{"formula": "ordered Cs0.5K0.5TlPb", "sg": "P4mm", "xc": "WC", "remark": "doubtful", "density of states within about 0.2 eV of the Fermi level [states/eV per atom]": 0.339}